Ca$_3$Au$_2$Ga$_7$ (R$\bar{3}$m) by r²SCAN -> G 34.6 GPa, elastic modulus (E) 88.9 GPa, lateral contraction ratio ν 0.28, volumetric mass density 7.06 g/cc, K 68.5 GPa, A$_U$ 0.19
Mg$_2$AgZn$_{16}$ (R3m) by r²SCAN -> G 23.1 GPa, elastic modulus (E) 63.4 GPa, lateral contraction ratio ν 0.38, volumetric mass density 6.84 g/cc, K 84.6 GPa, A$_U$ 0.81
Ba$_2$AuAl$_6$Si$_4$ (R$\bar{3}$m) by r²SCAN -> G 40.0 GPa, elastic modulus (E) 100 GPa, lateral contraction ratio ν 0.25, volumetric mass density 4.18 g/cc, K 67.7 GPa, A$_U$ 0.61
MgCoIn$_5$ (P4/mmm) by r²SCAN -> G 14.7 GPa, elastic modulus (E) 40.6 GPa, lateral contraction ratio ν 0.38, volumetric mass density 7.13 g/cc, K 56.0 GPa, A$_U$ 1.3